{"formula": "Sc2AlN3", "sg": "C2/m", "xc": "revPBE", "remark": "doubtful", "mean electron mass [m_e]": 0.31}
{"formula": "PbTi2SnO6", "sg": "Fm-3m", "xc": "DFT-r2SCAN", "remark": "doubtful", "mean electron mass [m_e]": 0.69}
{"formula": "ordered MoSe0.5Te1.5", "sg": "P-6m2", "xc": "rev-vdW-DF2", "remark": "doubtful: the k-points may have missed a band edge, or a crossing of bands", "mean electron mass [m_e]": 0.68}
{"formula": "BaSnF4", "sg": "P4/nmm", "case": "-2.4% biaxial strain in the (001) plane", "xc": "PBE+D3(BJ)", "mean electron mass [m_e]": 0.65}
{"formula": "Sc2PbZrO6", "sg": "P4/mmm", "xc": "mBJ", "mean electron mass [m_e]": 0.46}
{"formula": "CsAgF2", "sg": "P4/mmm", "xc": "mBJ", "mean electron mass [m_e]": 0.62}
{"formula": "ordered In2Si0.5Ge1.5O7", "sg": "R-3m", "case": "uniaxial strain ε = -3% along [1-100]", "xc": "DFT-PBE", "mean electron mass [m_e]": 0.20}
{"formula": "ZrSi2O6", "sg": "C222", "xc": "DFT-r2SCAN", "mean electron mass [m_e]": 0.60}
{"formula": "SiO2", "sg": "C2", "case": "-3% uniaxial strain along [010]", "xc": "DFT-PBEsol", "mean electron mass [m_e]": 0.59, "lab value": "SiO2 (amorphous): electron mass = 0.5 m_e (film, tunnelling effective mass, thermally grown thin oxide, Fowler-Nordheim tunnelling)"}
{"formula": "Sc2Al3B3N8", "sg": "Pm", "case": "P = 8 GPa", "xc": "DFT-r2SCAN", "remark": "doubtful", "mean electron mass [m_e]": 1.60}
{"formula": "delafossite YCuO2", "sg": "R-3m", "case": "at 1.5 GPa", "xc": "DFT-r2SCAN", "mean electron mass [m_e]": 0.67}
{"formula": "Pb3ZrTi2O9", "sg": "Pm", "case": "uniaxial strain ε = -0.5% along [010]", "xc": "DFT-PBE", "remark": "doubtful", "mean electron mass [m_e]": 0.95}